Computed values

Task: estimate the PET-OMat-S (machine-learned potential) result for WCo$_{2}$Ni$_{2}$Al$_{5}$ (R3m) (remark: without LO-TO splitting).
Answer: ω$_{max}$(Γ) 355 cm⁻¹